Q: What does r2SCAN give for cleavage on the (101) plane of ZrSi2 (space group Cmcm) (C49 structure, axes c < a < b, a cut that shares one atomic plane's atoms between the two sides, with Si outermost on one side and Zr and Si on the other)?
A: The longitudinal elastic stiffness along the plane's normal is 304 GPa.